Simulation summary

Within r2SCAN, Y₂Ni₃RhAs₄ [P-4m2] is found to have a unscreened plasma energy of free electrons of 3.53 eV, a least unscreened plasma energy over polarisations of 2.89 eV, a lowest plasmon of 17.99 eV, a sunlight absorbed by an opaque piece of 44 %, a daylight through a 10 nm film of 26 % and a width of hyperbolic range of 0.00 eV.
RbTlGa₂I₄ [P2/m] was studied in r2SCAN+rVV10, where its nearest neighbours (Ga–I) equals 3.28 Å, its nearest neighbours (Tl–I) equals 3.51 Å and its nearest neighbours (Rb–I) equals 3.55 Å.